Calculated properties

We ran r2SCAN on RbZn2BO3Br2 [R32, No. 155] and found that its electron effective mass is 0.44 electron masses.
When digallium pentatelluride [I4/m, No. 87] is calculated with LDA, the formation energy is -0.22 eV per atom.
We ran r2SCAN on LaScTaNbO8 [P2, No. 3] (remark: doubtful) and found that its hole mass (harmonic mean over directions) is 2.196 m_e.
When TaMoCo4 [P-6m2, No. 187] is calculated with MACE-MPA-0 (machine-learned potential), the formation energy is -0.12 eV per atom.
We ran MS2 on Si2Bi2O [I4/mmm, No. 139] (under 3 GPa) and found that its density of states within about 0.2 eV of the Fermi level is 0.359 states/eV per atom.
Experimentally, HfSiO4 (amorphous) has a band gap of 6.0 eV. We ran LDA on hafnium silicate [C2, No. 5] and found that its computed band gap is 4.34 eV.
When GeSi5C5Sn [Pm, No. 6] ((001)-plane biaxial strain: -2%) is calculated with PBEsol, the longest distance from Ge to its first shell of neighbours is 2.483 Å and the strain normal to the (001) plane is 1.246 %.
We ran Stillinger-Weber (force field) on ordered Cd0.75Zn0.25Te [Pm, No. 6] (remark: without LO-TO splitting) and found that its highest zone-center phonon is 255 cm⁻¹.
When ordered CdS0.5Se0.5 [P3m1, No. 156] (under uniaxial strain of +1.5% in the [0001] direction) is calculated with PET-OMAD-S (machine-learned potential), the volume is 26.5 Å³ per atom.
We ran PBE on a sheet of SnZrTiS6 and found that its ionization energy is 6.46 eV.
We ran PET-OMat-S+D3(BJ) (machine-learned potential) on ZrS2 [P-3m1] (-0.75% biaxial strain in the (0001) plane) and found that its volume is 21.6 Å³ per atom.
When Ti7NiSi8 [Pm, No. 6] ((001)-plane biaxial strain: -1.2%) is calculated with SevenNet-l3i5 (machine-learned potential), the energy relative to the unstrained cell is 3.508 meV/atom and the mean in-plane stress, positive in tension is -3.281 GPa.
Experimentally, Y2O3 (Ia-3) has a formation enthalpy of -1905.3 kJ/mol, or -3.9494 eV/atom (298 K). When yttrium oxide [R-3c, No. 167] is calculated with PBEsol, the formation energy is -3.65 eV per atom.
We ran optB88-vdW on W3NbS5Se3 [P3m1, No. 156] (remark: doubtful: it includes the strain energy of another functional's geometry) and found that its formation energy is -0.90 eV per atom.
When Pd2Si [P63/mmc] is calculated with PET-OMat-S (machine-learned potential) (remark: without LO-TO splitting), the highest zone-center phonon is 321 cm⁻¹.
We ran LDA on In3AuSn [Cm] (on the lattice of In3CuSn) and found that its density of states within about 0.2 eV of the Fermi level is 0.349 states/eV per atom.